Simulation summary

a single Ag adatom on Ag(111) under 1.5% of biaxial compression was studied in r2SCAN+rVV10, where its minimum adatom–Ag distance in the ground-state adsorption geometry equals 2.71 Å, its adatom z coordinate at its ground-state site, with the clean surface's topmost atom at z = 0 equals 2.11 Å, its net Bader charge at the lowest-energy adsorption site equals 0.03 e, its unsigned Hirshfeld spin moment of the adatom in its ground-state adsorption site equals 0.00 μ_B and its energy of the hcp hollow relative to the fcc hollow equals 0.004 eV.

Within scalar-relativistic MP2, an isolated system of one neutral helium atom and one neutral sulfur atom (lowest electronic state found, head-on collision, by centre-of-mass energy) (remark: not checked against measurements) is found to have a r_min(E = 1000 eV) of 0.1762 Å and a r_min(E = 3000 eV) of 0.0893 Å.